First-principles data

Crystal  Case  Method  Remark  Result
the reaction CN* → C* + N* on Si-terminated CoSi2(111) precovered with 16.1 Si per nm²  1.12 nm² cell  harmonic transition-state theory on r2SCAN+rVV10//rev-vdW-DF2  the same calculation in rev-vdW-DF2 missed its lab check on clean surfaces' barriers; the surface itself rearranges; the saddle has no imaginary mode on a rigid slab; the products may have a lower form, or attract  log10 of the reverse rate coefficient in s⁻¹ per surface site at 300 °C, for unit coverages of the reacting species 8.0
[Sb(OH)<sub>6</sub>]⁻ + HF = [SbF(OH)<sub>5</sub>]⁻ + H<sub>2</sub>O (aqueous)  -  DLPNO-CCSD(T)/CBS//B3LYP-D4 plus ωB97M-V/SMD solvation with no outer waters  not checked against measurements, and ωB97M-V/SMD's mean absolute error on binding constants is 8.1 log units  log_10 K (25 °C) 8.2